Calculations on n-type carriers in monoclinic Li₅TaO₅ (lithium tantalum oxide) [C2/c] with HSE06 + spin-orbit coupling yield a S at carrier concentration 1e+18 cm⁻³ and T = 300 K of -457 uV/K, a S at carrier concentration 1e+19 cm⁻³ and T = 300 K of -262 uV/K, a S at carrier concentration 1e+20 cm⁻³ and T = 300 K of -98 uV/K and a S at carrier concentration 1e+21 cm⁻³ and T = 300 K of -22 uV/K.

With r²SCAN + spin-orbit coupling, we obtain for holes in BaTa2O3(PO4)2 [R-3m] a S at carrier concentration 1e+18 cm⁻³ and T = 300 K of 744 uV/K, a S at carrier concentration 1e+19 cm⁻³ and T = 300 K of 546 uV/K, a S at carrier concentration 1e+20 cm⁻³ and T = 300 K of 348 uV/K and a S at carrier concentration 1e+21 cm⁻³ and T = 300 K of 150 uV/K.

With r²SCAN + spin-orbit coupling, we obtain for holes in rhombohedral MgHfF₆ (magnesium hafnium fluoride) [R-3] (remark: The holes are so heavy that they may hop rather than move in bands, which the calculation assumes) a S at carrier concentration 1e+18 cm⁻³ and T = 300 K of 841 uV/K, a S at carrier concentration 1e+19 cm⁻³ and T = 300 K of 642 uV/K, a S at carrier concentration 1e+20 cm⁻³ and T = 300 K of 444 uV/K and a S at carrier concentration 1e+21 cm⁻³ and T = 300 K of 248 uV/K.

With HSE06, we obtain for holes in SmAsO4 [I41/amd] a S at carrier concentration 1e+18 cm⁻³ and T = 300 K of 777 uV/K, a S at carrier concentration 1e+19 cm⁻³ and T = 300 K of 579 uV/K, a S at carrier concentration 1e+20 cm⁻³ and T = 300 K of 381 uV/K and a S at carrier concentration 1e+21 cm⁻³ and T = 300 K of 188 uV/K.

With r²SCAN + spin-orbit coupling, we obtain for n-type carriers in rhombohedral MgPdF₆ (magnesium palladium fluoride) [R-3] (remark: The electrons are so heavy that they may hop rather than move in bands, which the calculation assumes) a S at carrier concentration 1e+18 cm⁻³ and T = 300 K of -807 uV/K, a S at carrier concentration 1e+19 cm⁻³ and T = 300 K of -608 uV/K, a S at carrier concentration 1e+20 cm⁻³ and T = 300 K of -410 uV/K and a S at carrier concentration 1e+21 cm⁻³ and T = 300 K of -214 uV/K.

Calculations on holes in cubic Ca₆ZrO₈ (calcium zirconium oxide) [Fm-3m] with HSE06 + spin-orbit coupling yield a S at carrier concentration 1e+18 cm⁻³ and T = 300 K of 768 uV/K, a S at carrier concentration 1e+19 cm⁻³ and T = 300 K of 570 uV/K, a S at carrier concentration 1e+20 cm⁻³ and T = 300 K of 374 uV/K and a S at carrier concentration 1e+21 cm⁻³ and T = 300 K of 192 uV/K.

Calculations on holes in monoclinic ZnSiAsP [Cc] with HSE06 + spin-orbit coupling yield a S at carrier concentration 1e+18 cm⁻³ and T = 300 K of 395 uV/K, a S at carrier concentration 1e+19 cm⁻³ and T = 300 K of 220 uV/K, a S at carrier concentration 1e+20 cm⁻³ and T = 300 K of 115 uV/K and a S at carrier concentration 1e+21 cm⁻³ and T = 300 K of 50 uV/K.

Calculations on n-type carriers in monoclinic ScSeS [C2/m] with r²SCAN + spin-orbit coupling (remark: The undoped crystal's own electrons and holes change the coefficient by 10 μV/K or more up to 10¹⁹ per cm³ at 600 K and up to 10²⁰ at 900 K, and the second set's often at heavier doping and lower temperature too. Those values hang on the gap, and on giving electrons and holes the same relaxation time. r2SCAN usually makes a gap too narrow. HSE06 gives these bands a gap of 0.89 eV) yield a S at carrier concentration 1e+18 cm⁻³ and T = 300 K of -487 uV/K, a S at carrier concentration 1e+19 cm⁻³ and T = 300 K of -293 uV/K, a S at carrier concentration 1e+20 cm⁻³ and T = 300 K of -120 uV/K and a S at carrier concentration 1e+21 cm⁻³ and T = 300 K of -34 uV/K.

Calculations on n-type carriers in rhombohedral CsTbS₂ (cesium terbium sulfide) [R-3m] with HSE06 yield a S at carrier concentration 1e+18 cm⁻³ and T = 300 K of -510 uV/K, a S at carrier concentration 1e+19 cm⁻³ and T = 300 K of -314 uV/K, a S at carrier concentration 1e+20 cm⁻³ and T = 300 K of -136 uV/K and a S at carrier concentration 1e+21 cm⁻³ and T = 300 K of -35 uV/K.

With HSE06 + spin-orbit coupling, we obtain for electrons in Li7Sn2 [Cmmm] a S at carrier concentration 1e+18 cm⁻³ and T = 300 K of -8 uV/K, a S at carrier concentration 1e+19 cm⁻³ and T = 300 K of -8 uV/K, a S at carrier concentration 1e+20 cm⁻³ and T = 300 K of -7 uV/K and a S at carrier concentration 1e+21 cm⁻³ and T = 300 K of -4 uV/K.

Calculations on n-type carriers in orthorhombic BaMg₂O₃ (barium magnesium oxide) [Immm] with r²SCAN + spin-orbit coupling yield a S at carrier concentration 1e+18 cm⁻³ and T = 300 K of -427 uV/K, a S at carrier concentration 1e+19 cm⁻³ and T = 300 K of -235 uV/K, a S at carrier concentration 1e+20 cm⁻³ and T = 300 K of -82 uV/K and a S at carrier concentration 1e+21 cm⁻³ and T = 300 K of -28 uV/K.

With HSE06 + spin-orbit coupling, we obtain for holes in Ge8Te7Se [R3m] a S at carrier concentration 1e+18 cm⁻³ and T = 300 K of 487 uV/K, a S at carrier concentration 1e+19 cm⁻³ and T = 300 K of 292 uV/K, a S at carrier concentration 1e+20 cm⁻³ and T = 300 K of 124 uV/K and a S at carrier concentration 1e+21 cm⁻³ and T = 300 K of 28 uV/K.

With r²SCAN + spin-orbit coupling, we obtain for n-type carriers in trigonal SrGaGeH [P3m1] (remark: The undoped crystal's own electrons and holes change the coefficient by 10 μV/K or more up to 10¹⁸ per cm³ at 900 K, and the second set's often at heavier doping and lower temperature too. Those values hang on the gap, and on giving electrons and holes the same relaxation time. r2SCAN usually makes a gap too narrow. HSE06 gives these bands a gap of 0.97 eV) a S at carrier concentration 1e+18 cm⁻³ and T = 300 K of -508 uV/K, a S at carrier concentration 1e+19 cm⁻³ and T = 300 K of -312 uV/K, a S at carrier concentration 1e+20 cm⁻³ and T = 300 K of -131 uV/K and a S at carrier concentration 1e+21 cm⁻³ and T = 300 K of -33 uV/K.

With r²SCAN + spin-orbit coupling, we obtain for n-type carriers in orthorhombic ZnV₂O₆ (zinc vanadium oxide) [Pbcn] (remark: The electrons are so heavy that they may hop rather than move in bands, which the calculation assumes) a S at carrier concentration 1e+18 cm⁻³ and T = 300 K of -696 uV/K, a S at carrier concentration 1e+19 cm⁻³ and T = 300 K of -498 uV/K, a S at carrier concentration 1e+20 cm⁻³ and T = 300 K of -303 uV/K and a S at carrier concentration 1e+21 cm⁻³ and T = 300 K of -134 uV/K.

With HSE06 + spin-orbit coupling, we obtain for holes in tetragonal Ba-Sn compound Ba₅Sn₃ [I4/mcm] a S at carrier concentration 1e+18 cm⁻³ and T = 300 K of 47 uV/K, a S at carrier concentration 1e+19 cm⁻³ and T = 300 K of 51 uV/K, a S at carrier concentration 1e+20 cm⁻³ and T = 300 K of 64 uV/K and a S at carrier concentration 1e+21 cm⁻³ and T = 300 K of 4 uV/K.

With HSE06 + spin-orbit coupling, we obtain for electrons in Pb2O(CO3) [P212121] a S at carrier concentration 1e+18 cm⁻³ and T = 300 K of -587 uV/K, a S at carrier concentration 1e+19 cm⁻³ and T = 300 K of -390 uV/K, a S at carrier concentration 1e+20 cm⁻³ and T = 300 K of -208 uV/K and a S at carrier concentration 1e+21 cm⁻³ and T = 300 K of -78 uV/K.

With r²SCAN + spin-orbit coupling, we obtain for holes in triclinic Sc₁₁Nb₃O₂₄ (scandium niobium oxide) [P1] a S at carrier concentration 1e+18 cm⁻³ and T = 300 K of 684 uV/K, a S at carrier concentration 1e+19 cm⁻³ and T = 300 K of 487 uV/K, a S at carrier concentration 1e+20 cm⁻³ and T = 300 K of 296 uV/K and a S at carrier concentration 1e+21 cm⁻³ and T = 300 K of 131 uV/K.

With r²SCAN + spin-orbit coupling, we obtain for electrons in Al2Se2S [Imm2] a S at carrier concentration 1e+18 cm⁻³ and T = 300 K of -399 uV/K, a S at carrier concentration 1e+19 cm⁻³ and T = 300 K of -215 uV/K, a S at carrier concentration 1e+20 cm⁻³ and T = 300 K of -100 uV/K and a S at carrier concentration 1e+21 cm⁻³ and T = 300 K of -32 uV/K.

With r²SCAN + spin-orbit coupling, we obtain for holes in monoclinic K₃BAs₂ [C2/c] a S at carrier concentration 1e+18 cm⁻³ and T = 300 K of 521 uV/K, a S at carrier concentration 1e+19 cm⁻³ and T = 300 K of 325 uV/K, a S at carrier concentration 1e+20 cm⁻³ and T = 300 K of 152 uV/K and a S at carrier concentration 1e+21 cm⁻³ and T = 300 K of 65 uV/K.

With r²SCAN + spin-orbit coupling, we obtain for electrons in ZrMo2O8 [C2/m] a S at carrier concentration 1e+18 cm⁻³ and T = 300 K of -531 uV/K, a S at carrier concentration 1e+19 cm⁻³ and T = 300 K of -335 uV/K, a S at carrier concentration 1e+20 cm⁻³ and T = 300 K of -159 uV/K and a S at carrier concentration 1e+21 cm⁻³ and T = 300 K of -64 uV/K.

Calculations on n-type carriers in rhombohedral Ba₄PdO₆ (barium palladium oxide) [R-3c] with r²SCAN + spin-orbit coupling yield a S at carrier concentration 1e+18 cm⁻³ and T = 300 K of -768 uV/K, a S at carrier concentration 1e+19 cm⁻³ and T = 300 K of -570 uV/K, a S at carrier concentration 1e+20 cm⁻³ and T = 300 K of -371 uV/K and a S at carrier concentration 1e+21 cm⁻³ and T = 300 K of -170 uV/K.

Calculations on n-type carriers in monoclinic Au₃GeP₇ [P2₁/m] with HSE06 + spin-orbit coupling yield a S at carrier concentration 1e+18 cm⁻³ and T = 300 K of -15 uV/K, a S at carrier concentration 1e+19 cm⁻³ and T = 300 K of -36 uV/K, a S at carrier concentration 1e+20 cm⁻³ and T = 300 K of -66 uV/K and a S at carrier concentration 1e+21 cm⁻³ and T = 300 K of -18 uV/K.

With r²SCAN + spin-orbit coupling, we obtain for n-type carriers in tetragonal Cd₄Te₂SeS [I-42m] a S at carrier concentration 1e+18 cm⁻³ and T = 300 K of -209 uV/K, a S at carrier concentration 1e+19 cm⁻³ and T = 300 K of -71 uV/K and a S at carrier concentration 1e+20 cm⁻³ and T = 300 K of -22 uV/K.

Calculations on electrons in KSeO2F [P21/m] with r²SCAN + spin-orbit coupling yield a S at carrier concentration 1e+18 cm⁻³ and T = 300 K of -655 uV/K, a S at carrier concentration 1e+19 cm⁻³ and T = 300 K of -456 uV/K, a S at carrier concentration 1e+20 cm⁻³ and T = 300 K of -261 uV/K and a S at carrier concentration 1e+21 cm⁻³ and T = 300 K of -100 uV/K.